Computed values

1. hexagonal sodium beryllium arsenide (NaBeAs) (P63/mmc, no. 194), (10-10) surface plane, terminated by Be (out of BeAs), with As (out of BeAs) and 2 Na beneath: r2SCAN outer atoms move out from slab middle (Be) -0.35 Å
2. CuBe2GaS4 (I-42m), (110) surface, ending in CuGaS2 over Be2S2, from the bulk band edges: r2SCAN ionization energy 5.5 eV